First-principles data

crystal	space group	method	result
Cu<sub>2</sub>HfNbSn<sub>4</sub>	P4mm	DFT (r2SCAN)	ΔH<sub>f</sub> -0.10 eV atom⁻¹
F<sub>7</sub>RhSr<sub>2</sub>	P2<sub>1</sub>/c	DFT (r2SCAN)	computed band gap 2.62 eV
Ga<sub>2</sub>Rh<sub>4</sub>Sc<sub>3</sub>	P-3m1	DFT (r2SCAN)	unscreened plasma frequency 3.01 eV; √⟨v_F²⟩ 3.34 ×10⁵ m/s; resistivity–mean free path product (ρλ) 20.8 ×10⁻¹⁶ Ω m²; minimum plasma energy ħω_p 2.39 eV; plasma frequency along the direction where it is highest 3.28 eV; ρ × λ (best axis) 18.2 ×10⁻¹⁶ Ω m²
Bi<sub>2</sub>GaMnO<sub>6</sub>	P1	hybrid DFT (HSE06)	computed band gap 2.49 eV
Ti5FeRh6	Immm	DFT (r2SCAN)	Ti–Rh nearest-neighbor distance 2.55 Å; Ti–Fe nearest-neighbor distance 2.69 Å
Ag<sub>3</sub>Ca<sub>5</sub>	I4/mcm	DFT (r2SCAN)	L* 88; CIELAB a* 2; b* 5; C* value in CIELAB color space 6
In<sub>2</sub>Sr<sub>8</sub>Tl	C2/m	DFT (r2SCAN)	V/N 41.4 Å3/atom
Tl2MgUSe4	P2/m	r2SCAN+rVV10	computed band gap 0.48 eV